HSE run on Hg3Zn4Se7 (R3), on the lattice of Cd3Zn4Se7 finished: min. optical phonon freq. at Γ (imag. as negative) = 33.37 1/cm
PET-MAD-S 1.6 (machine-learned potential) run on AuHf4Rh (P4/mmm) finished: min. optical phonon freq. at Γ (imag. as negative) = 59.52 1/cm
r²SCAN run on Cl2HIn (R-3m) finished: min. optical phonon freq. at Γ (imag. as negative) = -63.87 1/cm, one-third of the trace of the high-frequency dielectric tensor = 2.895, n_avg (long-wavelength limit, mean over directions) = 1.701, birefringence (ne − no) = 0.069
GGA-PBEsol run on Cu2O5Sc2Se2Sr3 (I4/mmm) finished: min. optical phonon freq. at Γ (imag. as negative) = -27.48 1/cm, one-third of the trace of the high-frequency dielectric tensor = 6.138, n_avg (long-wavelength limit, mean over directions) = 2.478
SevenNet-l3i5 (machine-learned potential) run on eta-AuSn4 (Ccce), (010)-plane biaxial strain: +1.6% finished: min. optical phonon freq. at Γ (imag. as negative) = 24.32 1/cm
MACE-MPA-0 (machine-learned potential) run on AgCu2SbTe4 (I-42m), (110)-plane biaxial strain: +1.5% finished: min. optical phonon freq. at Γ (imag. as negative) = 40.48 1/cm
GGA-PBEsol run on LaYO2Te (I4mm) finished: min. optical phonon freq. at Γ (imag. as negative) = 73.88 1/cm, one-third of the trace of the high-frequency dielectric tensor = 7.231, κl,avg (300 K) = 6.516 W/m·K, κL perpendicular to c at room temperature = 8.142 W/m·K, orientation-averaged phonon thermal conductivity at room temperature for isotopically pure material = 6.650 W/m·K, n_avg (long-wavelength limit, mean over directions) = 2.689
PET-OMat-S (machine-learned potential) run on Ta2VC3 (P4/nmm) finished: min. optical phonon freq. at Γ (imag. as negative) = 78.11 1/cm
r²SCAN run on Hg3Te4Zn (R3m), in the unit cell of ZnCd3Te4 finished: min. optical phonon freq. at Γ (imag. as negative) = 17.37 1/cm
r²SCAN run on Hg4STe3 (Cm) finished: min. optical phonon freq. at Γ (imag. as negative) = 14.32 1/cm
HSE run on Cd4SeTe4Zn (I-4m2), -2.25% equibiaxial strain in (001), other strain components zero finished: min. optical phonon freq. at Γ (imag. as negative) = 28.61 1/cm
GGA-PBEsol run on Hf3NbN4 (P-6m2) finished: min. optical phonon freq. at Γ (imag. as negative) = 89.22 1/cm, phonon-limited basal-plane resistivity at room temperature = 90.16 μΩ·cm, e-ph resistivity at room temperature (I ∥ c) = 15.12 μΩ·cm, electron-phonon interaction constant lambda = 0.530, mean free path le of conduction electrons at room temperature = 4.634 nm